Compound, Symmetry, Functional, Remark, Result
triclinic Ag1 Ga1 S5 Zn3, "P1, #1", DFT (r2SCAN), signs depend on the cell's orientation, ions' part of the Pockels coefficient (r11) 0.79 pm/V; ions' part of the Pockels coefficient (r21) -0.55 pm/V; ions' part of the Pockels coefficient (r31) -0.50 pm/V; ions' part of the Pockels coefficient (r53) -0.46 pm/V; ions' part of the Pockels coefficient (r62) -0.44 pm/V; ions' part of the Pockels coefficient (r22) 0.07 pm/V
hexagonal Be1 Li1 Sb1, "P6₃mc, #186", DFT (r2SCAN), signs depend on the cell's orientation, ions' part of the Pockels coefficient (r33) -0.35 pm/V; ions' part of the Pockels coefficient (r51) 0.23 pm/V; ions' part of the Pockels coefficient (r13) -0.28 pm/V
tetragonal Ge1 Mo1 O8 Y2, "I4̄, #82", DFT (r2SCAN), signs depend on the cell's orientation, ions' part of the Pockels coefficient (r41) -2.37 pm/V; ions' part of the Pockels coefficient (r63) -1.20 pm/V; ions' part of the Pockels coefficient (r51) -0.76 pm/V; ions' part of the Pockels coefficient (r13) -0.54 pm/V
HfTiS6, Pm, r2SCAN and r2SCAN+rVV10, signs depend on the cell's orientation, ions' part of the Pockels coefficient (r33) 0.68 pm/V; ions' part of the Pockels coefficient (r42) -1.91 pm/V; ions' part of the Pockels coefficient (r51) -0.14 pm/V; ions' part of the Pockels coefficient (r13) -0.17 pm/V; ions' part of the Pockels coefficient (r23) 0.20 pm/V; ions' part of the Pockels coefficient (r62) -0.30 pm/V
monoclinic O6 Ti2 Zr1, "Cm, #8", DFT (r2SCAN), signs depend on the cell's orientation, ions' part of the Pockels coefficient (r42) 8.36 pm/V; ions' part of the Pockels coefficient (r11) 5.04 pm/V; ions' part of the Pockels coefficient (r23) 4.33 pm/V; ions' part of the Pockels coefficient (r33) 4.87 pm/V; ions' part of the Pockels coefficient (r31) 2.31 pm/V; ions' part of the Pockels coefficient (r62) 1.89 pm/V
tetragonal Be1 Sb2 Si1, "I4̄2d, #122", r2SCAN and r2SCAN+rVV10, signs depend on the cell's orientation, ions' part of the Pockels coefficient (r63) 0.05 pm/V; ions' part of the Pockels coefficient (r41) 0.07 pm/V
hexagonal Ge3 O9 Rb1 Ta1, "P6̄c2, #188", DFT (r2SCAN), signs depend on the cell's orientation, ions' part of the Pockels coefficient (r22) -0.67 pm/V
genthelvite (Zn₄Be₃Si₃O₁₂S), -, DFT (r2SCAN), signs depend on the cell's orientation, ions' part of the Pockels coefficient (r41) 0.65 pm/V